crystal, symmetry, method, estimated depth of Ce³⁺'s 5d level below the conduction band [eV]
cubic YOF, F-43m, "PBEsol, at the ground state's structure", 0.98
orthorhombic TlCaI3, Cmcm, "PBEsol, at the ground state's structure", 1.29